formula & symmetry & functional & result \\
\hline
Sc$_{6}$Pd$_{5}$Bi & Immm & r2SCAN & Im ε$_{inter}$ at ħω = 3 eV 7.5; Im ε$_{inter}$ at ħω = 5 eV 12 \\
ZrCu$_{2}$Ga$_{2}$ & I4/mmm & r2SCAN & first-neighbor distance r(Ga–Ga) 2.36 Å; nearest-neighbour Cu–Ga distance 2.38 Å; nearest-neighbour Zr–Ga distance 2.98 Å \\
V$_{2}$MoMn$_{3}$ & P4/mmm & r2SCAN & reflectivity at 450 nm 48 %; reflectivity at 550 nm 48 %; reflectivity at 633 nm 49 %; reflectivity at 650 nm 50 % \\
Ca$_{2}$ZnRhO$_{6}$ & P2$_{1}$/c & HSE06 & computed band-gap energy 1.30 eV \\
Rb$_{2}$TcCl$_{4}$F$_{2}$ & C2/m & r²SCAN+rVV10 & mean atoms-in-molecules (AIM) basin volume for Rb 26.1 Å3; mean atoms-in-molecules (AIM) basin volume for Tc 11.7 Å3; mean atoms-in-molecules (AIM) basin volume for Cl 28.7 Å3; mean atoms-in-molecules (AIM) basin volume for F 16.1 Å3 \\
ZrSb & P6$_{3}$/mmc & r²SCAN+rVV10 & real part ε$_{1}$ of the complex permittivity for 633 nm light 6.7; ε″(633 nm) 13 \\
LiWBr6 & C2/m & r²SCAN+U+rVV10 shifted to the HSE06 gap & computed absorption threshold measured from the band-gap energy 0.06 eV; direct optical absorption onset E$_{onset}$ at 10 μm⁻¹ 1.62 eV; direct absorption coefficient at 589 nm 13 per μm; ideal solar cell efficiency for a 0.5 μm thick absorber with direct absorption only 31.3 % \\
Sr$_{2}$Pd$_{4}$AgBi$_{3}$ & P$\bar{4}$m2 & r²SCAN+rVV10 & V$_{zz}$ at the Sr nucleus -0.38 ×10²¹ V/m²; η$_{Q}$(Sr) 0.19; magnitude of C$_{Q}$(Sr) 2.79 MHz; maximum strontium nuclear quadrupole resonance (NQR) frequency 0.463 MHz; V$_{zz}$ at the Ag nucleus 5.75 ×10²¹ V/m²; η$_{Q}$(Ag) 0.00 \\
Ca$_{4}$Au$_{10}$In$_{3}$ & Cmce & r2SCAN & Fermi-level density of states 0.29 per eV per atom \\
BaCuN & C2/c & r2SCAN & bulk modulus 58 GPa \\
CsPu$_{2}$F$_{8}$ & C2/m & r²SCAN+U & site-resolved magnetic moment (Pu) 4.03 μ_B \\
Hf$_{6}$Co$_{5}$Ir & Immm & r2SCAN & size of the spin moment per cobalt atom with spin-orbit interaction included 1.52 μ_B; size of the spin moment per iridium atom with spin-orbit interaction included 0.22 μ_B; spin contribution to the total magnetic moment with SOC 5.76 μB per formula unit \\
Sc$_{2}$Ni$_{12}$Ge$_{7}$ & P$\bar{6}$ & r2SCAN & formation energy from the elements -0.45 eV per atom \\
Ba$_{2}$Ca$_{2}$BiSbSe & I4mm & r²SCAN+rVV10 shifted to the HSE06 gap & refractive index n (λ → ∞) 3.02; ε$_{∞}$ 9.14; real refractive index (589 nm) 3.84; double refraction at long wavelengths 0.167; birefringence (λ = 589 nm) 0.066; direct optical absorption onset E$_{onset}$ at 1 μm⁻¹ 1.04 eV \\
WFeCo & Imma & r2SCAN & absorptive part ε$_{2}$ of the interband dielectric function averaged from 800 to 2500 nm 54 \\
AgTi$_{4}$S$_{8}$ & R$\bar{3}$m & r2SCAN & mean atoms-in-molecules (AIM) basin volume for Ag 19.2 Å3; mean atoms-in-molecules (AIM) basin volume for Ti 8.8 Å3; mean atoms-in-molecules (AIM) basin volume for S 26.5 Å3 \\
LaBiSe & I4/mmm & r²SCAN+rVV10 & 5d orbital population per La atom (occupied states) 1.8; 4f orbital population per La atom (occupied states) 0.2; DOS-weighted average of E − E$_{F}$ over occupied La 4f states -1.89 eV; 6s orbital population per Bi atom (occupied states) 1.7; DOS-weighted average of E − E$_{F}$ over occupied Bi 6s states -10.77 eV; 6p orbital population per Bi atom (occupied states) 3.3 \\
BaCu$_{5}$AgP$_{2}$ & P4/mmm & r2SCAN & computed band-gap energy 0.00 eV \\
K$_{3}$Cu$_{8}$S$_{6}$ & C2/m & r2SCAN & Fermi-level density of states 0.34 per eV per atom \\
Rb2K3IO6 & C2/m & r2SCAN & nearest-neighbour I–O distance 1.90 Å; nearest-neighbour K–O distance 2.62 Å; nearest-neighbour Rb–O distance 2.77 Å \\
Sc$_{3}$Mg$_{3}$Rh$_{2}$ & P$\bar{6}$2m & r2SCAN & 3d orbital population per Sc atom (occupied states) 1.9; DOS-weighted average of E − E$_{F}$ over occupied Sc 3d states -1.80 eV; 4d orbital population per Rh atom (occupied states) 8.5; DOS-weighted average of E − E$_{F}$ over occupied Rh 4d states -2.54 eV \\
Li$_{4}$NiTaO$_{6}$ & C2 & r²SCAN+U & b-axis electron effective mass 2.9 m0; electron effective mass at 7° from the normal to the ab plane 3.7 m0; electron mass 7° off the a-axis 10 m0 \\
Y$_{3}$Cu$_{2}$B$_{2}$N$_{3}$ & I4/mmm & r2SCAN & 2p orbital population per N atom (occupied states) 4.1; DOS-weighted average of E − E$_{F}$ over occupied N 2p states -4.15 eV \\
Y$_{6}$PdSe$_{2}$S$_{3}$ & C2/m & r2SCAN & yttrium 4d density of states at the Fermi energy per eV per yttrium atom 0.71; palladium 4d density of states at the Fermi energy per eV per palladium atom 0.13; selenium 4p density of states at the Fermi energy per eV per selenium atom 0.078; sulfur 3p density of states at the Fermi energy per eV per sulfur atom 0.076 \\